First-principles data

DFT-r2SCAN predicts that BaNiZn (Pnma) has a field gradient Vzz (Ba) of -6.24 ×10²¹ V/m², a field gradient's asymmetry (Ba) of 0.64, a quadrupole coupling size (Ba) of 35.6 MHz, a highest NQR line (Ba) of 19.0 MHz, a field gradient Vzz (Ni) of 4.50 ×10²¹ V/m² and a field gradient's asymmetry (Ni) of 0.30.
DFT-r2SCAN gives monoclinic Ba2 Ga5 Sn3 (C2/c) a field gradient Vzz (Ba) of -2.06 ×10²¹ V/m², a field gradient's asymmetry (Ba) of 0.31, a quadrupole coupling size (Ba) of 11.7 MHz and a highest NQR line (Ba) of 5.96 MHz.
DFT-r2SCAN predicts that orthorhombic Pd1 Sc3 (Immm) has a field gradient Vzz (Pd) of -10.6 ×10²¹ V/m², a field gradient's asymmetry (Pd) of 0.03, a quadrupole coupling size (Pd) of 169 MHz and a highest NQR line (Pd) of 50.6 MHz.
DFT-r2SCAN gives monoclinic Ge1 Pt6 Y2 (C2/m) a field gradient Vzz (Y) of 2.45 ×10²¹ V/m², a field gradient's asymmetry (Y) of 0.05, a field gradient Vzz (Ge) of -8.44 ×10²¹ V/m², a field gradient's asymmetry (Ge) of 0.20, a quadrupole coupling size (Ge) of 40.0 MHz and a highest NQR line (Ge) of 6.65 MHz.